Calculated properties

MnCoB2 [Pmc21] by DFT-PBE (remark: doubtful: it includes the strain energy of another functional's geometry) -> alloy formation enthalpy from the Pnma parent compounds CoB and MnB 52.78 meV per atom